Simulation summary

Compound & Space group & Theory & Result \\
\hline
Ba2CoF6 & C2/m, no. 12 & r2SCAN+U & Curie Weiss temperature -1.7 K \\
La2NiPtO6 & C2/m & r2SCAN+U & electron mass (along b) 1.6 m_e; electron mass (at 3° from the normal to the ab plane) 1.7 m_e; electron mass (at 3° from a) 2.4 m_e \\
Ag4MnSb2S6 & P2_1/c, no. 14 & r2SCAN & bulk modulus 44 GPa \\
Ba12RhPt5 & C2/m, no. 12 & r2SCAN+rVV10 & states at the Fermi level per eV per atom of its element (Ba 5d) 0.39; states at the Fermi level per eV per atom of its element (Rh 4d) 0.075; states at the Fermi level per eV per atom of its element (Pt 5d) 0.028 \\
HfFePdAl & F-43m, no. 216 & r2SCAN & formation energy -0.52 eV/atom \\
CaGa2I6 & R3, no. 146 & r2SCAN+rVV10 & shear modulus 6.9 GPa; Young's modulus 17.1 GPa; Poisson ratio 0.24; density 4.37 g/cm³; hydrostatic bulk modulus 10.6 GPa; universal anisotropy index 1.1 \\
I3Cl & Cmc21 & r2SCAN+rVV10 & volume 46.7 Å³/atom \\
CaY2Pd4Ga2 & C2/m, no. 12 & r2SCAN & formation energy -0.84 eV/atom \\
YP5O14 & C2/c & r2SCAN & bulk modulus 62 GPa \\
RbAg(SeO4)2 & C2/m, no. 12 & r2SCAN shifted to the HSE06 gap & refractive index at long wavelengths 2.02; electronic permittivity 4.09; refractive index at 589 nm 2.35; birefringence at long wavelengths 0.451; birefringence at 589 nm 0.902; onset of direct absorption at 1 per μm 2.18 eV \\
LaSc2Ni9 & P6_3/mmc, no. 194 & r2SCAN & nearest neighbours (Ni–Ni) 2.38 Å; nearest neighbours (Sc–Ni) 2.78 Å; nearest neighbours (La–Ni) 2.82 Å \\
TiRhP & P-62m, no. 189 & r2SCAN & interband ε2 (0.5 eV) 58; interband ε2 (0.75 eV) 51; interband ε2 (1 eV) 34; interband ε2 (1.25 eV) 29; interband ε2 (1.5 eV) 34; interband ε2 (2 eV) 17 \\
Mg14CoCrO16 & P4/mmm & r2SCAN+U & mean Bader charge (Mg) 1.74 e; mean Bader charge (Co) 0.98 e; mean Bader charge (Cr) 1.64 e; mean Bader charge (O) -1.69 e \\
SrY2PdO6 & P2_1/c, no. 14 & r2SCAN shifted to the HSE06 gap & refractive index at long wavelengths 2.16; electronic permittivity 4.68; refractive index at 589 nm 2.25; birefringence at long wavelengths 0.013; birefringence at 589 nm 0.014; Abbe number 17 \\
Nb12MoSn3 & Pmmm, no. 47 & r2SCAN & reflectance (450 nm) 55 %; reflectance (550 nm) 59 %; reflectance (633 nm) 63 %; reflectance (650 nm) 64 % \\
TlReCl4 & P-1, no. 2 & r2SCAN+rVV10 & energy above hull 67 meV/atom; cohesive energy 3.61 eV/atom; density 5.52 g/cm³; formation energy with spin-orbit coupling -0.964 eV/atom \\
CuGaW2O8 & C2/c, no. 15 & r2SCAN & distance to the next valence band 0.00 eV \\
YCrTaO6 & P-31c, no. 163 & r2SCAN+U & electrons per atom (filled shells, Y 4d) 1.0; band centre from the valence band top (filled shells, Y 4d) -3.48 eV; electrons per atom (filled shells, Cr 3d) 3.9; band centre from the valence band top (filled shells, Cr 3d) -3.13 eV; electrons per atom (filled shells, Ta 5d) 2.3; band centre from the valence band top (filled shells, Ta 5d) -4.31 eV \\
Ca2Pd3Si5 & Ibam, no. 72 & r2SCAN & calculated band gap 0.00 eV \\
Pd3Al & I4/mcm, no. 140 & r2SCAN & plasma frequency 4.75 eV; rms Fermi velocity 5.67 ×10⁵ m/s; resistivity times mean free path 12.9 ×10⁻¹⁶ Ω m²; lowest plasma frequency 4.57 eV; highest plasma frequency 4.84 eV; resistivity times mean free path along best axis 12.0 ×10⁻¹⁶ Ω m² \\
Ca3NiGa2 & Pnma, no. 62 & r2SCAN & volume 25.1 Å³/atom \\
C4H5FO2 & P21/c & r2SCAN+rVV10 & electron mass (along a) 1.7 m_e; electron mass (normal to the ab plane) 4.9 m_e; electron mass (along b) 6.4 m_e \\
YGaSn2 & P4/mmm, no. 123 & r2SCAN & states at Fermi level with spin-orbit coupling 0.35 per eV per atom \\
Y2MgRh2 & Immm, no. 71 & r2SCAN & mean Bader basin volume (Y) 16.4 Å³; mean Bader basin volume (Mg) 7.4 Å³; mean Bader basin volume (Rh) 31.9 Å³ \\